According to r²SCAN, an O atom (bonded to 2 In and 2 Zn; 2.53 Å from the defect) at an O vacancy holding two H (charge +2; as one H on metal and a hydroxyl; the missing O was bonded to 2 In and 1 Ga; nearest metals Ga at 1.7 Å, In at 2.0 Å, In at 2.4 Å, Ga at 3.3 Å and Zn at 3.8 Å) in amorphous InGaZnO4 of low density (4.75 g/cm³) (remark: such values missed their lab check; a learned potential made the glass) has a NQCC C_Q for ¹⁷O of 3.75 MHz and a quadrupolar asymmetry parameter ηQ of 0.43.